| Compound | Symmetry | Case | Functional | Remark | Result |
|---|---|---|---|---|---|
| Hf + Os system (two neutral atoms in free space) | - | head-on approach along the lowest potential curve found, at the stated c.m. energy | scalar-relativistic LDA | not checked against measurements | distance of closest approach (at 300 eV) 0.973 Å; distance of closest approach (at 1000 eV) 0.755 Å; distance of closest approach (at 3000 eV) 0.576 Å |
| a shorted capacitor of polar (Pca21) ZrO2 (001) between Ta-ended TaC(111) electrodes | - | 8 cation planes thick, rock-salt TaC strained to fit the film, abrupt single-domain model, polarization counted from cubic fluorite | HSE06 band edges on the r2SCAN+rVV10 line-up | this method missed its lab check | electron barrier (interface that the polarization points away from) 1.35 eV; electron barrier (interface that the polarization points toward) 1.92 eV; hole barrier (interface that the polarization points away from) 4.22 eV; hole barrier (interface that the polarization points toward) 3.64 eV |
| gas-phase dissociative ionization e⁻ + ZnEtI → ZnI + C2H5⁺ + 2 e⁻ | - | - | ωB97M-V//ωB97X-D3(BJ) | not checked against measurements | thermochemical threshold energy at 0 K 10.81 eV |
| gallium mononitride (GaN) | - | vacancy–Si defect pair (v_Ga–Si_Ga), charge +1, spin 3/2, about C1 symmetry, nucleus: N with 3 Ga at 1.92 to 1.94 Å, 3.6 Å from the atom with the most spin, mean of 2 alike | PBEsol on HSE06 geometries | a state with opposed spins is lower; the ground state is unsure | isotropic ¹⁴N hyperfine coupling a 8.16 MHz; axial ¹⁴N hyperfine coupling b (A∥ = a + 2b) 10.4 MHz; quadrupole coupling eQVzz/h of ¹⁴N 2.85 MHz; net spin on the atom (in its Voronoi cell) 0.703 electrons |
| TS3 for Si–O bond cleavage in SiF3-OSi(OH)F2 (SiO2 cluster model) by aqueous HF2⁻ | - | 3 further explicit waters, etchant at 1 mol/L, associative path; at this point: Si-O breaks and H transfer | ωB97M-V/SMD//B3LYP-D4 | - | Si-O Wiberg bond order (bond to the leaving group) 0.04; intrinsic atomic orbital charge on the central Si 2.09 e; intrinsic atomic orbital charge on the leaving O -0.93 e |
| Cr(C3H4N2)(OH)(H2O)4²⁺ (aq) | - | octahedral, quartet, ligand bound by 1 ring N, protonated at ring N; ligand, in any protonation state: pyrazole | ωB97M-V/SMD//B3LYP-D4 with no outer waters | - | Wiberg bond order from Cr to the ligand's ring N 0.43; Wiberg bond order from Cr to hydroxide 0.69; lowest Wiberg bond order from Cr to water 0.25; highest Wiberg bond order from Cr to water 0.33 |
| Zn(NH2OH)(H2O)5²⁺ (aq) | - | octahedral, singlet, ligand bound by 1 amine N, protonated at O on N; ligand, in any protonation state: hydroxylamine | B3LYP-D4/C-PCM with 12 explicit outer waters | - | mean bond length from Zn to the ligand's amine N 2.147 Å; mean bond length from Zn to water 2.161 Å; number of hydrogen bonds donated to the outer waters 11; number of hydrogen bonds accepted from the outer waters 6 |
| freestanding anatase (I41/amd) TiO2 (112) slab with 6 cation layers | - | surface excess of 1 O per 29 Å² on each side, as peroxo species | r2SCAN+rVV10 | not checked against measurements | effective coordination number in cation layer 1 (counted from the surface, mean of both faces) 5.1; effective coordination number in cation layer 2 (counted from the surface, mean of both faces) 5.9; effective coordination number in cation layer 3 (counted from the surface, mean of both faces) 5.9 |
| adsorbate-free Ru (0001) facet | - | surface Ru atom (bonded to 9 Ru, and to C of the adsorbate; level with the adsorbate-free surface's top heavy atom; one of 3 alike) beside reacted AlHMe2 (split into CH4Al (on Ru) and CH3 (on Ru)), adsorbed at an areal density of 0.99/nm² | r2SCAN on r2SCAN+rVV10 geometries | other products may be lower | Bader charge of Ru (ground state) 0.09 e; Bader charge of Ru (with the core hole, counting its charge) -0.20 e |
| low-density a-InGaZnO4 (ρ = 4.75 g/cm³) | - | O atom (bonded to 1 In, 1 Ga and 2 Zn; to 1 In, 1 Ga and 1 Zn without the defect; 3.66 Å from the defect) at interstitial H (charge -1; as a hydroxyl; nearest metals Zn at 2.5 Å, Zn at 2.5 Å, Zn at 3.2 Å, Ga at 3.6 Å and In at 3.6 Å) | LAK on r2SCAN geometries | such values missed their lab check; a learned potential made the glass; metals trap two of the electrons, and in HSE06 such forms are almost never as stable as charge +1; the sign means little, as η is near 1 | quadrupole coupling C_Q of ¹⁷O -3.84 MHz |
| zinc-blende SiGe | F-43m | Pt on Si's site, an ordered alloy, net spin 1 μB at charge +1 and 2 μB at charge 0 | HSE06 | the same atoms are lower as another defect; the spin is unsure; such values missed their lab check | relaxation energy (charge +1, from the geometry of charge 0) 0.10 eV; Huang Rhys factor (charge +1, from the geometry of charge 0) 7.2; effective phonon energy (charge +1, along the +1/0 configuration coordinate) 14 meV; relaxation energy (charge 0, from the geometry of charge +1) 0.11 eV; Huang Rhys factor (charge 0, from the geometry of charge +1) 7.8; effective phonon energy (charge 0, along the +1/0 configuration coordinate) 14 meV |
| tetragonal SrIrGe3 | #107 | at the r2SCAN equilibrium geometry | r2SCAN + Boltzmann transport with a constant relaxation time | this method missed its lab check on Hall coefficients for a constant mean free path; the mean Hall coefficient's sign depends on the scattering that is assumed | ordinary weak-field Hall coefficient at 295 K (negative if electron-like) (field along a) 2.07 ×10⁻¹⁰ m³/C; ordinary weak-field Hall coefficient at 295 K (negative if electron-like) (field along c) 4.89 ×10⁻¹⁰ m³/C; ordinary weak-field Hall coefficient at 295 K (negative if electron-like) (averaged over directions) 3.01 ×10⁻¹⁰ m³/C |
| alpha-Si3N4 | P31c | interstitial As, with the pure elements as reservoirs | rev-vdW-DF2 with HSE06 band edges | a lower state may be missing; not checked against measurements | formation energy with Fermi level in mid gap 5.21 eV; most stable charge with Fermi level in mid gap 0.00 e |
| adsorbate-free Rh (111) facet | - | C atom (bonded to H and 2 C, and to Rh of the surface; one of 5 alike) of intact adsorbed aniline, adsorbed at an areal density of 1.01/nm² | r2SCAN ΔSCF on r2SCAN+rVV10 geometries | not checked against measurements | core-level C 1s binding-energy shift (relative to C bonded to H and 2 C in gaseous aniline, 1.39 and 1.39 Å from its heavy neighbours, after adding the adsorbate-free surface's work function) -0.22 eV; initial-state part of the C 1s shift (relative to C bonded to H and 2 C in gaseous aniline, 1.39 and 1.39 Å from its heavy neighbours, after adding the adsorbate-free surface's work function) 2.46 eV; final-state (screening) part of the C 1s shift (relative to C bonded to H and 2 C in gaseous aniline, 1.39 and 1.39 Å from its heavy neighbours, after adding the adsorbate-free surface's work function) -2.68 eV |
| amorphous HfO2 with 6.7 OH/nm² | - | reaction [C5HF6O2]* + Hf(NMe2)4 → NMe2* + [C5HF6O2]Hf(NMe2)3* (Hf(NMe2)4 = tetrakis(dimethylamido)hafnium) at a full inhibitor layer of hexafluoroacetylacetone (enol) (bound by Hhfac + OH* → C5HO2F6* + H2O; 2.5 per nm²), surface cell area 1.19 nm², p = 10 Pa | transition-state theory on HSE06-D3(BJ)//r2SCAN+rVV10 | not checked against measurements; from a constrained structure, not a true saddle; one patch of a glass that a learned potential made; with estimated vibrations | log10 of the rate constant of the reaction from the adsorbed state in s⁻¹ (250 °C) -29.5 |
| gallium monoarsenide (GaAs) | - | H interstitial defect (H_i), charge +1, atom: As with 1 H at 1.53 Å and 3 Ga at 2.47 Å, 1.5 Å from the defect | HSE06 ΔSCF on r2SCAN geometries | such values missed their lab check; one k-point can split like atoms by about 0.3 eV | core-level As 3d binding-energy shift (relative to the perfect crystal) 0.94 eV |